double perovskite La2CrFeO6 (R-3), -1% uniaxial strain along [0001] | PBE (remark: not the ground state) | total magnetic moment per atom: 0.76 Bohr magnetons per atom
KMnAs (P4/nmm) | PBE | total magnetic moment per atom: 0.00 Bohr magnetons per atom
GeCr2SiTe6 (R3), shear strain of +2.25% between the [1-100] and [11-20] directions | r2SCAN+rVV10 | total magnetic moment per atom: 0.60 Bohr magnetons per atom
CoCu3 (Cmmm), +3% [100] uniaxial strain, lateral dimensions fixed | BLYP | total magnetic moment per atom: 0.34 Bohr magnetons per atom